DFT results

barium monoxide (P6<sub>3</sub>/mmc), gap: G0W0 by the Bethe-Salpeter equation (on r2SCAN's bands, from G0W0's gap) => computed E<sub>opt</sub> (lowest bright exciton, QP gap from G0W0) 3.75 eV
Na32O15 (Im-3m), gap: G0W0 by the Bethe-Salpeter equation (on r2SCAN's bands, from G0W0's gap) => computed E<sub>opt</sub> (lowest bright exciton, QP gap from G0W0) 1.52 eV